| formula | functional | result |
|---|---|---|
| oxygen on Ru(0001) | the mean of r2SCAN and BEEF-vdW | O adsorption energy at 1/4 ML -2.86 eV; O adsorption energy from 1/4 to 1/2 ML -2.26 eV; O adsorption energy from 1/2 to 1 ML -1.68 eV; change in work function at 1/4 ML 0.25 eV; upright O vibration at 1/4 ML 481 cm⁻¹; energy of swapping the top two layers under oxygen 0.00 eV/atom |
| (11-21) GB in Ru containing C interstitials at sites 1, 2 and 3 | PET-MAD (a learned potential) | segregation energy per defect -0.204 eV; boundary energy 0.215 J/m²; excess volume 1.09 Å |
| Sb diffusion hop via Si⁰–Si³⁺–O at the strained SiO2/Si(001) interface (ε = +0.4%, model B, entry 5: d(Si–Si) = 2.34 Å, ∠Si–O–Si = 137°) | PET-MAD (a learned potential) | formation energy relative to the atom in crystalline Si 1.72 eV; migration barrier 1.18 eV |
| a Σ5(310) grain boundary in Ir with B in hole 1 and C in hole 2 | LDA (Quantum ESPRESSO, on a learned potential's structure) | segregation energy per defect -1.64 eV |
| O on Be/Co/Be(0001) (ε = +9%) | PET-MAD (a learned potential) | O adsorption energy at 1/4 ML -5.76 eV; O adsorption energy from 1/4 to 1/2 ML -5.80 eV; O adsorption energy from 1/2 to 1 ML -5.57 eV; upright O vibration at 1/4 ML 456 cm⁻¹ |
| S-doped a-Ti0.50(Si,Ge)0.50 contact on Si0.5Ge0.5 (wide sample 3, dopant on Ge site 7 in layer 1, coordination 3 Ti + 2 Ge + 1 Si) | DFT (r2SCAN) | volume added by the dopant 3.32 Å³; energy left once the dopant is taken out 0.0010 eV; volume change left once the dopant is taken out, in size 0.26 Å³ |
| Bi hopping along Ge(for Si³⁺)-O-Si⁴⁺ at a Si(111)/SiO2 interface, model A (across 33: Si-O-Si 149°) at -3.8% strain | r2SCAN (VASP, on a learned potential's structure, spin orbit: False) | formation energy relative to the atom in crystalline Si 1.52 eV; energy change in the hop 5.84 eV |
| a Σ11(113) grain boundary in Cu with C in hole 2 and O for its roomy atom | PET-MAD (a learned potential) | segregation energy per defect -1.02 eV; boundary energy -2.75 J/m²; excess volume 3.50 Å |
| Σ5 (100) twist boundary in copper with carbon occupying interstice 1 and sulfur replacing the host atom at the compressed site | r2SCAN (our DFT code, relaxing) | segregation energy per defect -0.678 eV; boundary energy 0.183 J/m²; excess volume 0.864 Å; specific resistance 0.9669 fΩ m² |
| Σ13(510) grain boundary in Ir with a vacancy at the loose site | PET-MAD (a learned potential) | segregation energy per defect -0.603 eV; boundary energy 2.11 J/m²; excess volume 0.697 Å |
| H hop at Si(110)/SiO2 (interface model D, path Si¹⁺-O-Si⁴⁺, across #16, Si-O-Si = 140°) | HSE06 (CP2K, on relaxed structures) | energy change in the hop -0.0649 eV; migration barrier 1.03 eV |
| O on Hf(0001) under -4% strain | r2SCAN (VASP, four layers) | O adsorption energy at 1/4 ML -6.37 eV; change in work function at 1/4 ML -0.31 eV |